formula; space group; system; theory; remark; result
Cu₂GaAsSe₄(100) surface; I-42m; 11.4 Å film; BEEF-vdW; -; vacuum work function 5.78 eV
CdZnS₂(100) surface; Pmn2₁; 5.9 Å film; DFT-r2SCAN; -; electron affinity χ 3.63 eV
Pd₃Ni(100) surface; I4/mmm; 7.6 Å film; DFT-HSE06; doubtful: the cells may be in different spin or electronic states, so their differences needn't come from the stated change; "density of electronic states g(E) within roughly 0.2 eV on either side of the Fermi level 0.393 states/eV per atom; spin polarization near E_F -49.23 %; max. atomic spin moment m_s 1.593 μB"
V6Mo; R-3; (11-20) surface, 11.1 Å film; r2SCAN+SOC; -; vacuum work function 4.15 eV
TaW₄Mo₄; -; slab cut parallel to the (100) plane, about 10 Å thick (on the ordered crystal's own axes), with Nb for the outermost Mo; DFT-HSE06; -; theoretical E_gap 0.00 eV
TiTa₂(110) surface; I4/mmm; 9.3 Å film; DFT-HSE06; -; vacuum work function 4.91 eV
Ga₂STe₂; Imm2; -; DFT (LDA); doubtful: it includes the strain energy of another functional's geometry; ΔH_f -0.42 eV per atom
Zr₂Co₂Sn(100) surface; P4/mbm; 14.2 Å film; DFT (LDA); -; density of electronic states g(E) within roughly 0.2 eV on either side of the Fermi level 0.776 states/eV per atom